1. amorphous SiO₂ containing 1.4 free OH per nm², ligand transfer O* + SiF4 → O-SiF3* + F*, which hands F to a top Si atom (originally bonded to 4 O), lateral cell area of 1.45 nm²: transition-state theory on rev-vdW-DF2//r²SCAN+rVV10 (remark: not checked against measurements; one patch of a glass that a learned potential made; the site is in a strained three-membered ring; the surface is metastable, as it has a lower form) log10(rate/s⁻¹) per free site, from the gas at 1 Torr and 150 °C -7.2, log10(rate/s⁻¹) per free site, from the gas at 1 Torr and 250 °C -5.6, log10(rate/s⁻¹) per free site, from the gas at 1 Torr and 350 °C -4.5, log10 of the first-order rate constant in s⁻¹ for reaction of the adsorbed reactant at 150 °C 0.3, log10 of the first-order rate constant in s⁻¹ for reaction of the adsorbed reactant at 250 °C 2.4, log10 of the first-order rate constant in s⁻¹ for reaction of the adsorbed reactant at 350 °C 3.9